substitutional Nb on the Si site 0.6 Å below the Ni-terminated δ-Ni<sub>2</sub>Si(100) surface, indices refer to a cell with b < a < c by RPBE on rescaled rev-vdW-DF2 geometries (remark: the same calculation in rev-vdW-DF2 missed its lab check on pure metals; reference state: metastable, as a structure with a displaced host atom lies lower) => segregation energy E<sub>seg</sub> with respect to the same type of site at a depth of 3.5 Å (negative if this site is favoured) -0.02 eV